Simulation summary

We ran SevenNet-l3i5 (machine-learned potential) on Ge13Si [R3m] and found that its volume is 23.5 Å³ per atom.